Simulation summary

## HfZrTi2Ge4 (Pmm2), 1 + 1 superlattice
GGA-PBEsol results
mean distance from Hf to its 12 nearest neighbours: 2.914 Å